NiPdTeO6 [P42nm]
functional: r2SCAN+U
mean Ni spin magnetic moment including the spin polarization it induces: 2 μ_B

Ag2ScTi2S6 [P-31m, #162]
functional: DFT-r2SCAN
largest on-site spin moment (sphere-integrated): 0.32 μ_B

MoFeSn [F-43m]
functional: DFT-r2SCAN
distance to the convex hull: 228 meV atom⁻¹
E_coh: 4.29 eV atom⁻¹
ρ: 9.00 g/cm³
ΔEf with SOC: 0.228 eV atom⁻¹

Rb3Zn2PdF9 [P-3m1, #164]
functional: DFT-r2SCAN
Curie-Weiss temperature θCW: -72 K

Rb5CuSb2 [R-3m, #166]
functional: r2SCAN+rVV10
calculated minimum direct energy gap: 1.38 eV
calculated Eg^SOC: 1.13 eV

Ba2InAlO5 [P63/mmc]
functional: DFT-r2SCAN
electron density-of-states effective mass: 0.48 mₑ
effective density of states in the conduction band at 300 K: 8.2e+18 per cm³
energy separation to the next conduction band: 0.19 eV
effective mass of a hole (m*h): 3.6 mₑ
DOS effective mass m*_DOS (holes): 7.5 mₑ
Nv at 300 K: 5.2e+20 per cm³

TaPd4In [C2/m, #12]
functional: DFT-r2SCAN
In 5p orbital occupancy per atom: 2.2
centroid of the occupied In 5p PDOS (EF = 0): -3.56 eV

La4SiTe3 [P2/c, #13]
functional: DFT-HSE06
calculated Eg^SOC: 0.00 eV

NaTl3Mn2Br9 [P-3m1, #164]
functional: DFT-HSE06
maximum absolute site-projected moment within Mn spheres: 4.29 μ_B

Ti8FeAu3 [P4/mmm, #123], iron-57 Mössbauer spectra
functional: DFT-r2SCAN
Fe Mössbauer shift δ (w.r.t. alpha-Fe): -0.27 mm/s
quadrupole splitting (QS) at the Fe site: 0.01 mm/s
Vzz(Fe): 0.05 ×10²¹ V/m²
η of the EFG at Fe: 0.00

Zr5VAu2 [P-4m2, #115]
functional: DFT-r2SCAN
slope of ln(magnetic moment) vs. ln(volume): 1.50
bulk modulus −V(∂P/∂V): 125 GPa

Zr2NiPdSn2 [Pm, #6]
functional: DFT-r2SCAN
calculated band-gap energy: 0.37 eV

Sr3Ag4Ge4 [Immm, #71]
functional: DFT-r2SCAN
average interband ε₂ between 800 and 2500 nm: 22

Pd3Cu4Ag [I4/mmm, #139]
functional: DFT-r2SCAN
g(EF): 0.23 per eV per atom

Sc6SnSe5 [C2/m, #12]
functional: DFT-r2SCAN
avg. Bader charge (Sc): 1.58 e
avg. Bader charge (Sn): -1.79 e
avg. Bader charge (Se): -1.54 e

CoNiRhIr [R3m, #160]
functional: DFT-r2SCAN
plasma frequency: 5.40 eV
RMS Fermi velocity: 4.17 ×10⁵ m/s
ρ·λ: 7.55 ×10⁻¹⁶ Ω m²
smallest principal plasma frequency: 2.70 eV
plasma frequency along the direction where it is highest: 6.33 eV
ρ × λ (best axis): 5.58 ×10⁻¹⁶ Ω m²

NiAuZn2 [P4/mmm, #123]
functional: DFT-r2SCAN
imaginary part of the dielectric constant due to interband transitions at 3 eV: 14
imaginary part of the dielectric constant due to interband transitions at 5 eV: 6.9

Ge2Br3Cl [C2/m, #12]
functional: r2SCAN+rVV10
atomic volume: 29.4 Å3/atom

TiPdZn2 [F-43m]
functional: DFT-r2SCAN
real part of the dielectric function at 633 nm: -1.4
imaginary part of the dielectric constant at a wavelength of 633 nm: 16

Cs2Ac2NpS6 [C2/m, #12]
functional: DFT-HSE06
calculated minimum direct energy gap: 2.82 eV

Pd3Pt2Cu3 [Immm, #71]
functional: DFT-r2SCAN
average interband ε₂ between 800 and 2500 nm: 52

Zr10VBi5 [I422, #97]
functional: DFT-r2SCAN
remark: metallic, and in good metals electrons carry most of the heat
bulk/shear modulus ratio: 2.07
longitudinal sound velocity: 4.36 km s⁻¹
transverse sound velocity: 2.36 km s⁻¹
mean sound speed: 2.64 km s⁻¹
Debye temperature: 276 K
lower limit of lattice thermal conductivity: 0.63 W m⁻¹ K⁻¹

Ir3Zn [I4/mmm, #139]
functional: DFT-r2SCAN
shortest Ir–Ir bond length: 2.70 Å
NN Ir–Zn separation: 2.70 Å

NaMnInCl6 [P42nm, #102]
functional: DFT-HSE06
calculated minimum direct energy gap: 4.01 eV

Li3CrH2O2 [Cmmm, #65]
functional: r2SCAN shifted to the HSE06 gap
static refractive index n(0): 1.92
electronic part of the relative permittivity (εel): 3.68
n(589 nm): 1.96
Δn(λ → ∞): 0.082
Δn at 589 nm: 0.093
Vd: 30

CaInUCl6 [P-31c, #163]
functional: r2SCAN+U
atomic volume: 33.4 Å3/atom

Hg3UTe2Cl6 [P21/c, #14]
functional: r2SCAN+rVV10 shifted to the HSE06 gap
589 nm index of refraction with vibration direction approximately normal to (100): 2.08
589 nm refractive index for polarization 6° off the c-axis: 2.16
refractive index nb at 589 nm: 2.18

SbH [C2/m]
functional: r2SCAN+rVV10 shifted to the HSE06 gap
refractive index n for 589 nm light polarised normal to (001): 2.43
refractive index nb at 589 nm: 3.75
refractive index at 589 nm for light polarized along a: 3.79

Cu6AgSn [P-6m2, #187]
functional: DFT-r2SCAN
absorption cross section per unit volume of a small sphere in water from 400 to 700 nm: 21 μm²/μm³
absorption cross section per unit volume of a small sphere in water from 700 to 1350 nm: 2.1 μm²/μm³

CsAuSiS3 [C2/m, #12]
functional: r2SCAN+rVV10
Vzz(Cs): 8.69 ×10²¹ V/m²
η of the EFG at Cs: 0.13
Cs quadrupolar coupling magnitude: 0.721 MHz
highest Cs NQR frequency: 0.154 MHz
Vzz(Si): -2.85 ×10²¹ V/m²
η of the EFG at Si: 0.88

MnFeGe [P-62m, #189]
functional: DFT-r2SCAN
atomic volume: 13.1 Å3/atom

SrTcO4I [C2/m, #12]
functional: r2SCAN+rVV10
Vzz(Sr): -1.20 ×10²¹ V/m²
η of the EFG at Sr: 0.48
Sr quadrupolar coupling magnitude: 8.82 MHz
highest Sr NQR frequency: 1.44 MHz
Vzz(Tc): -1.32 ×10²¹ V/m²
η of the EFG at Tc: 0.76